DFT results

In3Ga5Al2Sb10 [Pm, no. 6] by DFT-r2SCAN => theoretical density 5.297 g cm⁻³, mean nearest-neighbour (NN) spacing 2.681 Å, lattice parameter a 7.678 Å, b-axis lattice constant 4.443 Å, cell length c 18.23 Å, β angle of the conventional unit cell 98.11 °
InGaAl6P6As2 [Cm, no. 8] by DFT-PBEsol => theoretical density 3.281 g cm⁻³, mean nearest-neighbour (NN) spacing 2.384 Å, lattice parameter a 25.80 Å, b-axis lattice constant 3.936 Å, cell length c 6.825 Å, β angle of the conventional unit cell 95.10 °
ordered Si0.5Ge0.5O2 [P2_1/c, no. 14] by DFT-PBE => theoretical density 5.526 g cm⁻³, mean nearest-neighbour (NN) spacing 1.829 Å, lattice parameter a 4.633 Å, b-axis lattice constant 4.612 Å, cell length c 4.636 Å, β angle of the conventional unit cell 92.31 °
ordered In0.25Ga0.75N [Pm-3m, no. 221] by DFT-PBEsol => theoretical density 7.613 g cm⁻³, mean nearest-neighbour (NN) spacing 2.180 Å, lattice parameter a 4.360 Å, mean Ga–neighbor distance (6 nearest neighbors) 2.180 Å, mean In–neighbor distance (6 nearest neighbors) 2.180 Å
magnesium metagermanate ilmenite by DFT-r2SCAN => theoretical density 4.967 g cm⁻³, mean nearest-neighbour (NN) spacing 1.897 Å, lattice parameter a 4.945 Å, cell length c 13.73 Å, mean Ge–neighbor distance (6 nearest neighbors) 1.909 Å [experiment: density = 4.97 g/cm³ (ilmenite), a = 4.936, c = 13.76 Å (ilmenite)]
iridium(IV) oxide (IrO2) [P4_2/mnm, no. 136] by DFT-PBE => theoretical density 11.32 g cm⁻³, mean nearest-neighbour (NN) spacing 1.981 Å, lattice parameter a 4.540 Å, cell length c 3.189 Å, mean Ir–neighbor distance (6 nearest neighbors) 2.003 Å [experiment: density = 11.66 g/cm³ (tetragonal), a = 4.505, c = 3.159 Å (rutile)]
Sn2Si3Ge3C2 [P3m1] by DFT-PBE => theoretical density 4.757 g cm⁻³, mean nearest-neighbour (NN) spacing 2.204 Å, lattice parameter a 3.776 Å, cell length c 15.93 Å, mean C–neighbor distance (4 nearest neighbors) 2.177 Å, mean Ge–neighbor distance (4 nearest neighbors) 2.465 Å
LaYB4C4 [P4/m, no. 83] by DFT-PBEsol => theoretical density 4.959 g cm⁻³, mean nearest-neighbour (NN) spacing 1.769 Å, lattice parameter a 5.364 Å, cell length c 3.713 Å, mean Y–neighbor distance (16 nearest neighbors) 2.752 Å, mean La–neighbor distance (16 nearest neighbors) 2.774 Å
SiGe2N4 [P21/m] by DFT-PBE => theoretical density 4.537 g cm⁻³, mean nearest-neighbour (NN) spacing 1.789 Å, lattice parameter a 7.944 Å, b-axis lattice constant 3.047 Å, cell length c 7.975 Å, β angle of the conventional unit cell 119.6 °
LuYO3 [P2/m, no. 10] by DFT-PBEsol => theoretical density 8.021 g cm⁻³, mean nearest-neighbour (NN) spacing 2.225 Å, lattice parameter a 5.751 Å, b-axis lattice constant 3.602 Å, cell length c 6.234 Å, β angle of the conventional unit cell 90.06 °
ordered Hf0.25Zr0.75Mn2 [P3m1, no. 156] by DFT-PBEsol => theoretical density 8.999 g cm⁻³, mean nearest-neighbour (NN) spacing 2.549 Å, lattice parameter a 4.850 Å, cell length c 8.077 Å, mean Zr–neighbor distance (16 nearest neighbors) 2.893 Å, mean Hf–neighbor distance (16 nearest neighbors) 2.888 Å
ordered Ta0.25Nb0.75P [C2, no. 5] by DFT-PBEsol => theoretical density 7.807 g cm⁻³, mean nearest-neighbour (NN) spacing 2.514 Å, lattice parameter a 4.692 Å, b-axis lattice constant 11.28 Å, cell length c 4.692 Å, β angle of the conventional unit cell 90.09 °
SnGeSi2O8 [C2, no. 5] by DFT-PBEsol => theoretical density 3.385 g cm⁻³, mean nearest-neighbour (NN) spacing 1.668 Å, lattice parameter a 7.137 Å, b-axis lattice constant 7.121 Å, cell length c 7.250 Å, β angle of the conventional unit cell 90.00 °
Ru4Al3Ge [Im-3m, no. 229] by DFT-PBE => theoretical density 8.545 g cm⁻³, mean nearest-neighbour (NN) spacing 2.601 Å, lattice parameter a 6.007 Å, mean Ge–neighbor distance (8 nearest neighbors) 2.601 Å, mean Al–neighbor distance (8 nearest neighbors) 2.601 Å
V4Co2Ni2Si3Ge [Fmm2] by DFT-PBE => theoretical density 6.036 g cm⁻³, mean nearest-neighbour (NN) spacing 2.340 Å, lattice parameter a 7.735 Å, b-axis lattice constant 7.738 Å, cell length c 10.96 Å, mean Si–neighbor distance (4 nearest neighbors) 2.356 Å
Ca6As3Br2Cl [P31m, no. 157] by DFT-PBEsol => theoretical density 3.022 g cm⁻³, mean nearest-neighbour (NN) spacing 2.850 Å, lattice parameter a 7.509 Å, cell length c 7.433 Å, mean Cl–neighbor distance (4 nearest neighbors) 2.935 Å, mean Br–neighbor distance (4 nearest neighbors) 3.009 Å